Simulation summary

Within DFT (r2SCAN), IrPaSn (#216) is found to have a net magnetization of 0.00 μ_B/atom.